DFT results

HSE06 gives S on N's site in wurtzite AlN (space group P63mc) (in its lowest form at each charge) (remark: not checked against measurements) a min eig(P_ij), elastic dipole tensor, q = +1, E_F − E_VBM = 0 (positive for expansion) of 13.1 eV, a median eigenvalue of P_ij for q = +1 and E_F = E_v (positive = lattice expansion) of 13.1 eV and a largest principal elastic dipole component, q = +1, Fermi level referenced to and set at the VBM (positive sign for lattice dilation) of 21.1 eV.
HSE06 predicts that interstitial Ag in 4H-SiC (space group P63mc) (in the lowest form on its migration path) (remark: a rival form or path lies close; not checked against measurements) has a min eig(P_ij), elastic dipole tensor, q = +1, E_F − E_VBM = 0 (positive for expansion) of 21.9 eV, a median eigenvalue of P_ij for q = +1 and E_F = E_v (positive = lattice expansion) of 29.1 eV and a largest principal elastic dipole component, q = +1, Fermi level referenced to and set at the VBM (positive sign for lattice dilation) of 29.1 eV.
r²SCAN predicts that the H–N complex (Hᵢ–N_O) in monoclinic HfO₂ (minimum-energy configuration at every charge state) (remark: not checked against measurements) has a min eig(P_ij), elastic dipole tensor, q = +2, E_F − E_VBM = 0 (positive for expansion) of -0.3 eV, a median eigenvalue of P_ij for q = +2 and E_F = E_v (positive = lattice expansion) of 5.5 eV and a largest principal elastic dipole component, q = +2, Fermi level referenced to and set at the VBM (positive sign for lattice dilation) of 9.6 eV.
HSE06 predicts that substitutional Pt (Pt_Si) in diamond cubic Si (minimum-energy configuration at every charge state) (remark: the spin is unsure) has a min eig(P_ij), elastic dipole tensor, q = -1, E_F − E_VBM = 0 (positive for expansion) of -8.2 eV, a median eigenvalue of P_ij for q = -1 and E_F = E_v (positive = lattice expansion) of -2.1 eV and a largest principal elastic dipole component, q = -1, Fermi level referenced to and set at the VBM (positive sign for lattice dilation) of 6.9 eV.